* 4H-SiC in P63mc, Si on C's site next to interstitial H, 4H polytype, charge +1, Cs symmetry: RPBE at r²SCAN's lattice bond length H-Si (the shortest at the defect) 1.497 Å
* Si, Se_Si–H_i complex, charge +1, C3v symmetry: RPBE at r²SCAN's lattice bond length H-Si (at the defect, 64-site cell, one k-point) 1.544 Å
* zircon-type HfSiO4, V_O–H_i complex, charge -3, C1 symmetry: DFT-r2SCAN bond length H-Si (at the defect) 1.743 Å, net spin moment 0 μB
* α-quartz SiO2, V_O–H_i complex, charge +1, C1 symmetry: HSE06 at r²SCAN's lattice (remark: further local modes may be missing) bond length H-Si (at the defect) 1.464 Å